Calculated properties

[r²SCAN] cubic Sc4Ir7Si6 (space group Im-3m, #229): mean on site force constant (Sc) = 116 N/m, mean on site force constant (Ir) = 243 N/m, mean on site force constant (Si) = 190 N/m
[r²SCAN] rhombohedral GdBiO3 (space group R-3, #148): mean on site force constant (Gd) = 214 N/m, mean on site force constant (Bi) = 199 N/m, mean on site force constant (O) = 129 N/m
[r2SCAN+U] rhombohedral Cr2(PO4)3 (space group R-3c, #167): mean on site force constant (Cr) = 385 N/m, mean on site force constant (P) = 781 N/m, mean on site force constant (O) = 315 N/m
[r²SCAN] trigonal potassium nickel(IV) periodate (space group P312, #149): mean on site force constant (K) = 40 N/m, mean on site force constant (Ni) = 569 N/m, mean on site force constant (I) = 802 N/m, mean on site force constant (O) = 247 N/m